Computed values

Calculations on N2H4* dissociation to 2 NH2* on Mo(110) pre-covered with 8.9 Cl atoms/nm² (1.12 nm² surface supercell) with harmonic transition-state theory on r2SCAN+rVV10//rev-vdW-DF2 (remark: the same calculation in rev-vdW-DF2 missed its lab check on clean surfaces' barriers; the layer rearranges into a higher form than its reference, and a lower one may exist; any barrier to entering the layer is left out) yield a base-10 logarithm of the reaction probability per incident gas molecule at 300 °C, if not blocked by the layer of -6.9.